hybrid DFT (HSE06) gives Zr-site C in zirconia (Pca21) a distance from the C atom to its nearest neighbour, O (charge -2) of 1.30 Å and a displacement of the C atom from the lattice site (charge -2) of 1.65 Å.